compound, system, theory, remark, +2/0 CTL referenced to the VBM of amorphous ZrO2 [eV]
"near-interfacial V_O in an amorphous ZrO2/Al2O3 bilayer, both layers amorphous", distance from interface 1 into the amorphous Al2O3: 1.9 Å, DFT-r2SCAN, one site in one model; the glass itself may hold the carrier; includes a wider rearrangement of the stack; a lower structure may be missing; the same calculation in HSE06 missed its lab check, 3.73